Computed values

As₄BaCu₈ (space group #87) by r2SCAN meta-GGA → ratio of absorption cross-section to particle volume for a small sphere suspended in water at wavelengths of 400 to 700 nm 14 μm²/μm³, ratio of absorption cross-section to particle volume for a small sphere suspended in water at wavelengths of 700 to 1350 nm 7.3 μm²/μm³
Ca2Rh2As (space group Fdd2) by r2SCAN meta-GGA → average Bader charge of Ca 1.35 e, average Bader charge of Rh -1.04 e, average Bader charge of As -0.62 e